Simulation summary

Compound	Space group	System	Functional	Density of states within about 0.2 eV of the Fermi level [states/eV per atom]	Largest spin moment on one atom [μB]
MgCu3O4	P-43m	external pressure of 12 GPa	vdW-DF-cx	1.043	0.000